hexagonal NiAl2 (P-62m), at the lattice parameters of IrAl2
functional: DFT (PBEsol)
intrinsic resistivity at 300 K: 23.2 micro-ohm cm